DFT results

When CuNiSiSr (space group R3m) is calculated with DFT-PBEsol, the formation energy is -0.4 eV/atom.